First-principles data

According to PBE, AlScSi2O7 [C2] has an average Al-site bond length (6 nearest neighbors) of 1.948 Å.